Formula; Space group; System; Functional; Remark; Result
rutile O2Sn; -; Tc_{Sn}, net magnetization 2 μB (q = +1), 3 μB (q = 0); HSE06 hybrid DFT; such values missed their lab check; "Franck–Condon shift dFC in charge state +1, from the geometry of charge state 0 0.83 eV; Huang–Rhys factor on the q = +1 potential energy surface, starting from the q = 0 structure 14; effective phonon frequency ħΩ for charge state +1 in the +1/0 configuration coordinate diagram 54 meV; Franck–Condon shift dFC in charge state 0, from the geometry of charge state +1 0.89 eV; Huang–Rhys factor on the q = 0 potential energy surface, starting from the q = +1 structure 15; effective phonon frequency ħΩ for charge state 0 in the +1/0 configuration coordinate diagram 54 meV"
C; Fd-3m; W_{C}, net magnetization 1 μB (q = +1), 2 μB (q = 0); DD-r2SCAN; such values missed their lab check; "Franck–Condon shift dFC in charge state +1, from the geometry of charge state 0 0.07 eV; Huang–Rhys factor on the q = +1 potential energy surface, starting from the q = 0 structure 0.93; effective phonon frequency ħΩ for charge state +1 in the +1/0 configuration coordinate diagram 71 meV; Franck–Condon shift dFC in charge state 0, from the geometry of charge state +1 0.08 eV; Huang–Rhys factor on the q = 0 potential energy surface, starting from the q = +1 structure 1.0; effective phonon frequency ħΩ for charge state 0 in the +1/0 configuration coordinate diagram 80 meV"
4H-SiC; P63mc; Mg on Si's site next to Mg on Si's site, on the quasi-cubic site of Si and the quasi-cubic site of Si, net spin 2 μB at charge -2 and 1 μB at charge -3; HISS; "the spin is unsure; the pair isn't bound at some charges; such values missed their lab check"; "Franck–Condon shift dFC in charge state -2, from the geometry of charge state -3 0.43 eV; Huang–Rhys factor on the q = -2 potential energy surface, starting from the q = -3 structure 6.0; effective phonon frequency ħΩ for charge state -2 in the -2/-3 configuration coordinate diagram 65 meV; Franck–Condon shift dFC in charge state -3, from the geometry of charge state -2 0.50 eV; Huang–Rhys factor on the q = -3 potential energy surface, starting from the q = -2 structure 6.5; effective phonon frequency ħΩ for charge state -3 in the -2/-3 configuration coordinate diagram 71 meV"
bixbyite In2O3; -; F_{i}, net magnetization 1 μB (q = 0), 0 μB (q = -1); HSE06 hybrid DFT; "from an extrapolated curve; such values missed their lab check"; Franck–Condon shift dFC in charge state 0, from the geometry of charge state -1 1.26 eV
HfO4Zr; Pc; Y_{Zr}, net magnetization 2 μB (q = +1), 1 μB (q = 0); r2SCAN meta-GGA; "the same atoms are lower as another defect; one charge would lose its carrier to a band; from an extrapolated curve; such values missed their lab check"; "Franck–Condon shift dFC in charge state +1, from the geometry of charge state 0 0.59 eV; Huang–Rhys factor on the q = +1 potential energy surface, starting from the q = 0 structure 17"
2H-AlN; -; (Zn_{Al}–H_{i}) defect complex, total magnetic moment 0 μB for q = 0 and 1 μB for q = -1, metastable configuration at q = 0; DD-r2SCAN; "one charge is never the lowest (negative U); such values missed their lab check"; Franck–Condon shift dFC in charge state 0, from the geometry of charge state -1 4.42 eV
sapphire (Al2O3); -; (Hf_{Al}–H_{i}) defect complex, net magnetization 0 μB (q = 0), 1 μB (q = -1); HSE06 hybrid DFT; such values missed their lab check; "Franck–Condon shift dFC in charge state 0, from the geometry of charge state -1 1.12 eV; Huang–Rhys factor on the q = 0 potential energy surface, starting from the q = -1 structure 14; effective phonon frequency ħΩ for charge state 0 in the 0/-1 configuration coordinate diagram 73 meV; Franck–Condon shift dFC in charge state -1, from the geometry of charge state 0 1.10 eV; Huang–Rhys factor on the q = -1 potential energy surface, starting from the q = 0 structure 13; effective phonon frequency ħΩ for charge state -1 in the 0/-1 configuration coordinate diagram 71 meV"
wurtzite GaN; P63mc; As on N's site next to As on N's site, net spin 0 μB at charge +2 and 1 μB at charge +1; DD-r2SCAN; such values missed their lab check; "Franck–Condon shift dFC in charge state +2, from the geometry of charge state +1 0.83 eV; Huang–Rhys factor on the q = +2 potential energy surface, starting from the q = +1 structure 30; effective phonon frequency ħΩ for charge state +2 in the +2/+1 configuration coordinate diagram 24 meV; Franck–Condon shift dFC in charge state +1, from the geometry of charge state +2 1.03 eV; Huang–Rhys factor on the q = +1 potential energy surface, starting from the q = +2 structure 43; effective phonon frequency ħΩ for charge state +1 in the +2/+1 configuration coordinate diagram 21 meV"
α-quartz O2Si; P3221; Ag_{Si}, net magnetization 2 μB (q = +1), 1 μB (q = 0); r2SCAN meta-GGA; "the same atoms are lower as another defect; one charge would lose its carrier to a band; from an extrapolated curve; such values missed their lab check"; "Franck–Condon shift dFC in charge state +1, from the geometry of charge state 0 0.50 eV; Huang–Rhys factor on the q = +1 potential energy surface, starting from the q = 0 structure 16"
baddeleyite-type HfO2; -; (Mg_{Hf}–Ti_{Hf}) defect complex, total magnetic moment 0 μB for q = 0 and 1 μB for q = -1, metastable configuration at q = 0; HSE06 hybrid DFT; "may be a broken-symmetry spin state; one charge is never the lowest (negative U); from an extrapolated curve; such values missed their lab check"; "Franck–Condon shift dFC in charge state 0, from the geometry of charge state -1 1.06 eV; Huang–Rhys factor on the q = 0 potential energy surface, starting from the q = -1 structure 36"
diamond cubic Si; -; (Pt_{Si}–Sb_{Si}) defect complex, net magnetization 0 μB (q = +1), 1 μB (q = 0); HISS; such values missed their lab check; "Franck–Condon shift dFC in charge state +1, from the geometry of charge state 0 0.16 eV; Huang–Rhys factor on the q = +1 potential energy surface, starting from the q = 0 structure 8.9; effective phonon frequency ħΩ for charge state +1 in the +1/0 configuration coordinate diagram 18 meV; Franck–Condon shift dFC in charge state 0, from the geometry of charge state +1 0.15 eV; Huang–Rhys factor on the q = 0 potential energy surface, starting from the q = +1 structure 8.7; effective phonon frequency ħΩ for charge state 0 in the +1/0 configuration coordinate diagram 18 meV"
rutile GeO2; P42/mnm; Tc on Ge's site, net spin 3 μB at charge 0 and 2 μB at charge -1; HISS; such values missed their lab check; "Franck–Condon shift dFC in charge state 0, from the geometry of charge state -1 0.77 eV; Huang–Rhys factor on the q = 0 potential energy surface, starting from the q = -1 structure 9.8; effective phonon frequency ħΩ for charge state 0 in the 0/-1 configuration coordinate diagram 72 meV; Franck–Condon shift dFC in charge state -1, from the geometry of charge state 0 0.75 eV; Huang–Rhys factor on the q = -1 potential energy surface, starting from the q = 0 structure 9.6; effective phonon frequency ħΩ for charge state -1 in the 0/-1 configuration coordinate diagram 71 meV"
beta-N4Si3; P63/m; C_{Si}, net magnetization 0 μB (q = 0), 1 μB (q = -1); HSE06 hybrid DFT; "one charge is never the lowest (negative U); from an extrapolated curve; such values missed their lab check"; "Franck–Condon shift dFC in charge state -1, from the geometry of charge state 0 2.21 eV; Huang–Rhys factor on the q = -1 potential energy surface, starting from the q = 0 structure 50"
zincblende BP; -; K_{B}; HSE06 hybrid DFT; "not converged with the cell's size; unreliable, as a larger cell changes the relaxation energy greatly"; "lattice reorganization energy λ (h⁺ capture, initial q = -1) 0.24 eV; mean phonon energy ħω for hole capture at q = -1 53 meV"
zincblende AlAs; -; Ti_{Al}, net magnetization 0 μB (q = +1), 1 μB (q = 0); r2SCAN meta-GGA; such values missed their lab check; "Franck–Condon shift dFC in charge state +1, from the geometry of charge state 0 0.15 eV; Huang–Rhys factor on the q = +1 potential energy surface, starting from the q = 0 structure 5.3; effective phonon frequency ħΩ for charge state +1 in the +1/0 configuration coordinate diagram 26 meV; Franck–Condon shift dFC in charge state 0, from the geometry of charge state +1 0.15 eV; Huang–Rhys factor on the q = 0 potential energy surface, starting from the q = +1 structure 5.3; effective phonon frequency ħΩ for charge state 0 in the +1/0 configuration coordinate diagram 26 meV"
anatase O2Ti; -; Y_{Ti}, net magnetization 2 μB (q = +1), 1 μB (q = 0); HISS; "the same atoms are lower as another defect; such values missed their lab check"; "Franck–Condon shift dFC in charge state +1, from the geometry of charge state 0 1.65 eV; Huang–Rhys factor on the q = +1 potential energy surface, starting from the q = 0 structure 40; effective phonon frequency ħΩ for charge state +1 in the +1/0 configuration coordinate diagram 37 meV; Franck–Condon shift dFC in charge state 0, from the geometry of charge state +1 1.71 eV; Huang–Rhys factor on the q = 0 potential energy surface, starting from the q = +1 structure 39; effective phonon frequency ħΩ for charge state 0 in the +1/0 configuration coordinate diagram 40 meV"
AsIn4P3; P-43m; Pd_{i}, ordered alloy; DD-RSH-CAM; "a lower state may be missing; unreliable, as a larger cell changes the relaxation energy greatly; this method missed its lab check on levels"; "dFC (electron capture, initial charge state +1) 0.20 eV; average vibrational quantum for electron capture by a centre of charge +1 25 meV"
HfO4Si; I41/amd; Y_{Hf}, net magnetization 1 μB (q = 0), 0 μB (q = -1); HSE06 hybrid DFT; "depends on the cell's size; such values missed their lab check"; "Franck–Condon shift dFC in charge state 0, from the geometry of charge state -1 0.50 eV; Huang–Rhys factor on the q = 0 potential energy surface, starting from the q = -1 structure 11; effective phonon frequency ħΩ for charge state 0 in the 0/-1 configuration coordinate diagram 26 meV; Franck–Condon shift dFC in charge state -1, from the geometry of charge state 0 1.67 eV; Huang–Rhys factor on the q = -1 potential energy surface, starting from the q = 0 structure 46; effective phonon frequency ħΩ for charge state -1 in the 0/-1 configuration coordinate diagram 32 meV"
hexagonal La2O3; P-3m1; N_{O}, net magnetization 0 μB (q = +5), 1 μB (q = +4); HSE06 hybrid DFT; "an unsure charge correction; such values missed their lab check"; "Franck–Condon shift dFC in charge state +5, from the geometry of charge state +4 1.41 eV; Huang–Rhys factor on the q = +5 potential energy surface, starting from the q = +4 structure 46; effective phonon frequency ħΩ for charge state +5 in the +5/+4 configuration coordinate diagram 27 meV; Franck–Condon shift dFC in charge state +4, from the geometry of charge state +5 1.50 eV; Huang–Rhys factor on the q = +4 potential energy surface, starting from the q = +5 structure 49; effective phonon frequency ħΩ for charge state +4 in the +5/+4 configuration coordinate diagram 27 meV"
zinc-blende CdTe; F-43m; vacancy of Cd, net spin 0 μB at charge 0 and 1 μB at charge -1; HISS; "one charge is never the lowest (negative U); such values missed their lab check"; Franck–Condon shift dFC in charge state -1, from the geometry of charge state 0 1.57 eV
β-Ga2O3; C2/m; S_{O}, on O bonded to 3 Ga at 1.91 Å on average, magnetization 0 μB per cell at charge +4 and 1 μB per cell at charge +3, not the lowest-energy form at charge +4; HISS; "it has rearranged away from the named sites; the same atoms are lower as another defect; a lower electronic state was found; one charge is never the lowest (negative U); such values missed their lab check"; Franck–Condon shift dFC in charge state +4, from the geometry of charge state +3 3.67 eV
GaInO4Zn; P2/m; (W_{In}–O_{i}) defect complex, cations ordered, In site, first shell of 6 O with mean distance 2.19 Å, m_tot = 0 μB at q = +3 and 1 μB at q = +2, metastable (not lowest-energy) state at q = +2; HISS; "one charge is never the lowest (negative U); such values missed their lab check"; "Franck–Condon shift dFC in charge state +3, from the geometry of charge state +2 1.04 eV; Huang–Rhys factor on the q = +3 potential energy surface, starting from the q = +2 structure 32; effective phonon frequency ħΩ for charge state +3 in the +3/+2 configuration coordinate diagram 28 meV; Franck–Condon shift dFC in charge state +2, from the geometry of charge state +3 1.10 eV; Huang–Rhys factor on the q = +2 potential energy surface, starting from the q = +3 structure 35; effective phonon frequency ħΩ for charge state +2 in the +3/+2 configuration coordinate diagram 27 meV"
diamond-cubic Ge; Fd-3m; Bi on Ge's site next to C on Ge's site, net spin 0 μB at charge +1 and 1 μB at charge 0; r2SCAN meta-GGA; "from an extrapolated curve; such values missed their lab check"; "Franck–Condon shift dFC in charge state 0, from the geometry of charge state +1 0.14 eV; Huang–Rhys factor on the q = 0 potential energy surface, starting from the q = +1 structure 12"
zincblende GaP; F-43m; P_{i}, net magnetization 1 μB (q = 0), 0 μB (q = -1); DD-r2SCAN; such values missed their lab check; "Franck–Condon shift dFC in charge state 0, from the geometry of charge state -1 0.30 eV; Huang–Rhys factor on the q = 0 potential energy surface, starting from the q = -1 structure 23; effective phonon frequency ħΩ for charge state 0 in the 0/-1 configuration coordinate diagram 12 meV; Franck–Condon shift dFC in charge state -1, from the geometry of charge state 0 0.30 eV; Huang–Rhys factor on the q = -1 potential energy surface, starting from the q = 0 structure 17; effective phonon frequency ħΩ for charge state -1 in the 0/-1 configuration coordinate diagram 17 meV"